Calculated properties

Calculations on Sr₂Pd₅AuGa₂ [P4mm] with DFT-PBEsol (remark: doubtful: the cell and its end members may not have kept one structure) yield an energy of mixing from SrAu3Ga and SrPd3Ga in the P4/nmm structure of -19.30 meV/atom.
Calculations on the neutral As vacancy (V_As) (site 2 of 2) in TaNb₅As₂P₄ [Cm] (periodic cell with 36 atoms) with DFT-PBEsol yield a density of states within about 0.4 eV of the Fermi level of 0.370 states/eV per atom.
With rVV10, we obtain for a substitutional Ru impurity at the Ti site (Ru_Ti) in titanium trisulfide [P2₁/m] (1 of 8 replaced) a substitution energy of 3.89 eV.
Calculations on RbCuF3 [Cmmm] with OFR2 yield a density of states within about 0.4 eV of the Fermi level of 0.283 states/eV per atom.
Calculations on LaAg₂Zn₂(100) [I4/mmm] (film thickness 4.3 Å) with r²SCAN+SOC yield a density of states within about 0.2 eV of the Fermi level of 0.841 states/eV per atom.
Calculations on the (110) surface of Pt3Pd2 [I4/mmm] (3.9 Å film) with N12 (remark: doubtful: it includes the strain energy of another functional's geometry) yield a surface energy of 1.95 J/m2.
Calculations on a substitutional N impurity at the C site (N_C) (next to 6 Ti) in Ti₂Mo₂C₃ [R3̄m] (1 of 12 replaced) with DFT-PBEsol yield a density of states within about 0.4 eV of the Fermi level of 0.314 states/eV per atom.
Calculations on Br substituting for Te (next to 1 Be and 3 Hg) in BeHg3Te4 [Amm2] (1 in 16) with BEEF-vdW (remark: doubtful: it includes the strain energy of another functional's geometry) yield a substitution energy of -0.67 eV.